According to RPBE, Cl diffusion along the coincidence interface of Mo(110) with bcc Ta(110) (near-coincidence match 9:8, rotated through 19.5°, Ta layer strained in plane by 1.1% and 1.1%) (remark: the same calculation in r2SCAN missed its lab check; an idealized interface; metastable, as the host can rebuild around the defect; the defect probably lies lower away from the interface; an atom of the conductor has entered the other material) has a barrier to chlorine migration by an interstitial or interstitialcy mechanism along [-111] of 0.54 eV and a barrier to chlorine migration by an interstitial or interstitialcy mechanism along [1-12] of 0.54 eV.